Calculated properties

| Crystal | Case | Theory | Remark | ¹¹⁵In nuclear quadrupole coupling constant (C_Q) [MHz] | Quadrupolar asymmetry |
|---|---|---|---|---|---|
| InGaZnO₄ in a low-density amorphous state at 5.53 g/cm³ | In atom (bonded to 5 O; 3.34 Å from the defect) at interstitial H (charge -1; as a hydroxyl; nearest metals Zn at 2.6 Å, In at 2.8 Å, Ga at 2.9 Å, Ga at 2.9 Å and In at 3.1 Å) | r²SCAN | such values missed their lab check, which had only other elements; a learned potential made the glass; it may ionize in a larger cell; metals trap two of the electrons, and in HSE06 such forms are almost never as stable as charge +1 | -344 | 0.73 |